With PBE, we obtain for NpRh2Al2 (I4/mmm) a maximum magnetic moment on an individual atom of 3.67 μ_B, a spontaneous magnetization of 0.00 T, a Fermi-level spin polarization magnitude of 0.0 % and an energy advantage of parallel spin alignment over the best alternative arrangement of -36.3 meV per magnetic atom.
Calculations on FeCrO2(OH)2 (Pm, #6) with r2SCAN+rVV10 yield a maximum magnetic moment on an individual atom of 3.86 μ_B, a spontaneous magnetization of 0.33 T and an energy advantage of parallel spin alignment over the best alternative arrangement of -59 meV per magnetic atom.
Calculations on NiCrS2 (P-3m1, #164) with r2SCAN yield a maximum magnetic moment on an individual atom of 3.00 μ_B, a spontaneous magnetization of 0.40 T, a Fermi-level spin polarization magnitude of 100 % and an energy advantage of parallel spin alignment over the best alternative arrangement of 74 meV per magnetic atom.
With r2SCAN, we obtain for AcMnC (P4/nmm) a maximum magnetic moment on an individual atom of 2.99 μ_B, a spontaneous magnetization of 0.00 T, a Fermi-level spin polarization magnitude of 0.0 % and an energy advantage of parallel spin alignment over the best alternative arrangement of -81 meV per magnetic atom.
With r2SCAN+rVV10, we obtain for VFe3Ni4 (I4/mmm, #139) a maximum magnetic moment on an individual atom of 3.08 μ_B, a spontaneous magnetization of 1.10 T and a Fermi-level spin polarization magnitude of 62 %.
Calculations on Fe2(OH)3Cl (Pm) with r2SCAN+rVV10 yield a maximum magnetic moment on an individual atom of 3.47 μ_B, a spontaneous magnetization of 0.96 T and an energy advantage of parallel spin alignment over the best alternative arrangement of 56 meV per magnetic atom.
Calculations on MnFe2S4 (Imma, #74) with r2SCAN yield a maximum magnetic moment on an individual atom of 3.92 μ_B, a spontaneous magnetization of 0.42 T, a Fermi-level spin polarization magnitude of 27 % and an energy advantage of parallel spin alignment over the best alternative arrangement of -362.8 meV per magnetic atom.
With r2SCAN+U, we obtain for brownmillerite Ca2MnAlO5 a maximum magnetic moment on an individual atom of 3.37 μ_B, a spontaneous magnetization of 0.43 T, a Fermi-level spin polarization magnitude of 100 % and an energy advantage of parallel spin alignment over the best alternative arrangement of 5 meV per magnetic atom.
With r2SCAN, we obtain for Lu4Co4Al3 (Pm, #6) a maximum magnetic moment on an individual atom of 1.01 μ_B, a spontaneous magnetization of 0.00 T and a Fermi-level spin polarization magnitude of 0.0 %.
With r2SCAN, we obtain for YNpN2 (P4/nmm) (remark: the magnetic order is undecided) a maximum magnetic moment on an individual atom of 2.96 μ_B, a spontaneous magnetization of 0.69 T, a Fermi-level spin polarization magnitude of 50 % and an energy advantage of parallel spin alignment over the best alternative arrangement of 0.0 meV per magnetic atom.
Calculations on Gd2SnBr2 (P-3m1, #164) with r2SCAN+rVV10 yield a maximum magnetic moment on an individual atom of 7.08 μ_B, a spontaneous magnetization of 0.00 T, a Fermi-level spin polarization magnitude of 0.0 % and an energy advantage of parallel spin alignment over the best alternative arrangement of -17 meV per magnetic atom.
Calculations on SrFeRhAs2 (I-4m2, #119) with r2SCAN yield a maximum magnetic moment on an individual atom of 2.79 μ_B, a spontaneous magnetization of 0.00 T, a Fermi-level spin polarization magnitude of 0.0 % and an energy advantage of parallel spin alignment over the best alternative arrangement of -234 meV per magnetic atom.
Calculations on Cs3NiO2(CO3) (P-1, #2) with r2SCAN+U yield a maximum magnetic moment on an individual atom of 0.79 μ_B, a spontaneous magnetization of 0.00 T and an energy advantage of parallel spin alignment over the best alternative arrangement of -2 meV per magnetic atom.
Calculations on Mg2NiFeO4 (Imma, #74) with r2SCAN+U yield a maximum magnetic moment on an individual atom of 3.46 μ_B, a spontaneous magnetization of 0.92 T and an energy advantage of parallel spin alignment over the best alternative arrangement of 2 meV per magnetic atom.
Calculations on BiFeO3 (C2/c) with r2SCAN yield a maximum magnetic moment on an individual atom of 3.57 μ_B, a spontaneous magnetization of 0.00 T and an energy advantage of parallel spin alignment over the best alternative arrangement of -270 meV per magnetic atom. When BiFeO3 (R3c) is measured, the ordered moment is 3.75 μB (for Fe). When BiFeO3 (rhombohedral R3c) is measured, the saturation magnetisation is 0.0149 T (film, 298 K, weak ferromagnetism, maximum field 30 kOe, substrate contribution subtracted, magnetic hysteresis loop).
Calculations on PdCl2 (P42/nmc) with r2SCAN+rVV10 yield a maximum magnetic moment on an individual atom of 1.09 μ_B, a spontaneous magnetization of 0.00 T and an energy advantage of parallel spin alignment over the best alternative arrangement of -19 meV per magnetic atom.